{"formula": "diamond-cubic germanium", "sg": "Fd-3m, no. 227", "case": "S at a substitutional site (S_Ge), charge state +1, 1 unpaired electron, free-carrier scattering neglected, defect concentration 1 × 10²⁰ cm⁻³", "xc": "HSE06 (partly with r2SCAN force constants) + T-matrix and Boltzmann transport", "remark": "the same calculation in r2SCAN missed its lab check on dopants that give free carriers; leaves out scattering by the defect's spin or reorientation; from a small supercell, whose images affect the defect strongly", "mean rate of pure mass-difference scattering of phonons by defects at 0.5 THz [ns⁻¹]": 0.0032, "mean rate of pure mass-difference scattering of phonons by defects at 1 THz [ns⁻¹]": 0.054, "mean rate of pure mass-difference scattering of phonons by defects at 1.5 THz [ns⁻¹]": 0.32, "mean rate of pure mass-difference scattering of phonons by defects at 2 THz [ns⁻¹]": 2.1, "mean rate of pure mass-difference scattering of phonons by defects at 3 THz [ns⁻¹]": 13, "mean rate of pure mass-difference scattering of phonons by defects at 4 THz [ns⁻¹]": 17}
{"formula": "gas-phase dissociative electron attachment e⁻ + AlMe2(NHtBu) → AlMe2⁻ + NHtBu", "xc": "PBE0-D3(BJ)//ωB97X-D3(BJ)", "remark": "not checked against measurements", "thermochemical threshold at 0 K [eV]": 3.38}
{"formula": "bis(1,4-di-tert-butyl-1,4-diazabutadiene)cobalt adsorbed on hydroxylated α-Al2O3(0001), with 15.3 bridging OH per nm²", "case": "0.73 intact molecules per nm²", "xc": "r2SCAN+rVV10", "Q_Bader(adsorbate), net [e]": 0.02, "change in vacuum level on adsorption [eV]": 0.01, "absolute Hirshfeld spin moment of the adsorbate [Bohr magnetons]": 1.05}
{"formula": "subsurface interstitial O under the Al/Ni-terminated NiAl(110) surface", "case": "the most weakly bound atom of an adsorbed layer of 5.7 O atoms/nm² (4 per cell), with the others left on the surface, most stable site 2.15 to 4.3 Å deep", "xc": "RPBE on rescaled rev-vdW-DF2 geometries", "remark": "the same calculation in rev-vdW-DF2 missed its lab check on pure metals; reference state: metastable, as a structure with another adatom moved lies lower", "ΔE relative to on-surface O [eV]": 2.35}
{"formula": "one tungsten atom on an unsupported hexagonal BN monolayer with a 21.8° tilt boundary of five- and seven-membered rings, with N-N bonds", "xc": "r2SCAN+rVV10", "remark": "not checked against measurements; the highest hop lies on one face, not in the crossing; assumes that the spin changes freely", "activation energy for penetration of the sheet from its lowest-energy site [eV]": 3.43}
{"formula": "HF-induced splitting of Ge(OH)3-SiH3 (SiGe model cluster) at its Ge–Si bond under aqueous conditions", "case": "with 3 extra explicit water molecules and 1 M etchant, via an associative route other than the lowest route identified", "xc": "r2SCAN-D4/SMD//B3LYP-D4", "remark": "this method missed its lab check; ωB97M-V's barriers for Ge and SiGe are far above those from measured etch rates", "largest free energy barrier at 25 °C measured from the reactants or any preceding minimum [kJ mol⁻¹]": 161.4}
{"formula": "4H-silicon carbide", "sg": "P63mc, no. 186", "case": "defect pair of interstitial H and interstitial N (H_i–N_i), 4H polytype, charge 0, on the C site with 4 Si at 1.88 to 1.90 Å, atom: C with 1 H at 1.09 Å, 1 N at 1.41 Å and 2 Si at 1.81 Å, 1.1 Å from the defect", "xc": "r²SCAN", "C Bader charge q (ground state) [e]": -0.90, "shift in the QTAIM atomic charge of C from its value in the defect-free crystal [e]": 1.83}
{"formula": "CHCCC* dissociation into CCC* and CH* on the Al-terminated θ-CuAl2(001) surface", "xc": "RPBE//rev-vdW-DF2", "remark": "the surface itself rearranges", "reaction barrier measured from the adsorbed reactant [eV]": 1.68}
{"formula": "gas-phase ion-pair formation e⁻ + In(tBu)3 → In(tBu)2⁻ + tBu⁺ + e⁻", "xc": "ωB97M-V//ωB97X-D3(BJ)", "remark": "not checked against measurements", "thermochemical threshold at 0 K [eV]": 7.30}
{"formula": "clean m-HfO2(-111)", "case": "reaction Hf* + SiCl4(g) → [1 Si in Hf's place]* + HfCl4(g) at a top Hf atom (originally bonded to 6 O), periodic surface cell, 1.31 nm² in area", "xc": "rev-vdW-DF2//r2SCAN+rVV10", "remark": "not checked against measurements", "calculated reaction energy of the conversion reaction [eV]": 1.01}
{"formula": "isolated Ni⁰–Cu⁰ atom pair", "case": "pair energy minus the sum of the isolated-atom energies, lowest state found", "xc": "scalar-relativistic Hartree-Fock", "remark": "not checked against measurements", "interaction potential at an internuclear distance of 0.6 Å [eV]": 651.5, "interaction potential at an internuclear distance of 0.7 Å [eV]": 380.1, "interaction potential at an internuclear distance of 0.8 Å [eV]": 230.8, "interaction potential at an internuclear distance of 0.9 Å [eV]": 140.7, "interaction potential at an internuclear distance of 1 Å [eV]": 87.06, "interaction potential at an internuclear distance of 1.1 Å [eV]": 54.63}
{"formula": "BF3 on Si(111) whose top Si atoms each carry one CH3", "case": "coverage 0.87 per nm², reacted: split into BCH3F2 (with CH3 from the surface, unbound) and F (on Si), 1 B-F bond opened", "xc": "r2SCAN+rVV10", "remark": "not checked against measurements; other products may be lower", "reactive adsorption energy E_ads vs. gas-phase adsorbate (more negative = stronger binding) [eV]": -0.42}
{"formula": "polar orthorhombic (Pca21) Hf0.5Zr0.5O2 with La on 3.12% of the cation sites and F on 1.56% of the anion sites", "case": "fully relaxed, one Zr16Hf15LaO63F special quasirandom structure (SQS), single-domain, x_1 along the long axis and x_3 along P, with P referenced to fluorite", "xc": "LDA", "remark": "not checked against measurements", "stiffness coefficient C44 [GPa]": 89, "stiffness coefficient C55 [GPa]": 92, "stiffness coefficient C66 [GPa]": 129}
{"formula": "low quartz (silicon dioxide)", "case": "interstitial K (K_i), total magnetic moment 0 μB for q = +1 and 1 μB for q = 0", "xc": "HSE06", "remark": "one charge is never the lowest (negative U)", "mass-weighted displacement ΔQ between charge states +1 and 0 [amu^½ Å]": 8.97, "largest single-atom relaxation between charge states +1 and 0 [Å]": 0.87}
{"formula": "nitrogen vacancy near the Si2N2O/Si(001) interface", "case": "2.6 Å deep in the a-Si2N2O layer measured from interface 2, bonded to 3 Si", "xc": "HSE06", "remark": "one site in one model; the defect moves or rebonds away from this site", "total spin magnetisation in charge state -1 [Bohr magnetons]": 0.00, "minimum Si–Si distance across the vacancy (q = -1) [Å]": 3.14}
{"formula": "the reaction OH* → H* + O* on Rh(211) precovered with 7.5 O per nm²", "case": "1.07 nm² cell", "xc": "harmonic transition-state theory on optB88-vdW//rev-vdW-DF2", "remark": "the same calculation in rev-vdW-DF2 missed its lab check on clean surfaces' barriers", "base-10 logarithm of the forward reaction rate constant in s⁻¹ at 200 °C": 1.4, "base-10 logarithm of the forward reaction rate constant in s⁻¹ at 300 °C": 3.5, "base-10 logarithm of the forward reaction rate constant in s⁻¹ at 400 °C": 4.9, "log10 kb (s⁻¹ per site, unit coverages) at 300 °C": 10.8}